Simulation summary

* monoclinic zirconium oxide, Ge_Zr-Nb_Zr associate, charge 0, spin 1/2, about C1 symmetry, nucleus: O with 1 Ge at 1.84 Å and 2 Zr at 2.12 to 2.16 Å, 1.84 Å from the atom with the most spin: DD-PBE0 on HSE06 geometries (remark: this charge is never the stable one) isotropic ¹⁷O hyperfine coupling a -66.5 MHz, axial ¹⁷O hyperfine coupling b (A∥ = a + 2b) -13.4 MHz, quadrupole coupling eQVzz/h of ¹⁷O -4.61 MHz, net spin on the atom (in its Voronoi cell) 0.082 electrons
* ferroelectric orthorhombic hafnium dioxide, Si_Hf-Si_Hf associate, charge -1, spin 1/2, about C1 symmetry, nucleus: O with 2 Si at 1.69 to 1.81 Å and 1 Hf at 2.53 Å, 1.69 Å from the atom with the most spin: DD-PBE0 on HSE06 geometries (remark: this charge is never the stable one; the electron may be partly the host's own) isotropic ¹⁷O hyperfine coupling a -82.7 MHz, axial ¹⁷O hyperfine coupling b (A∥ = a + 2b) -7.97 MHz, net spin on the atom (in its Voronoi cell) 0.054 electrons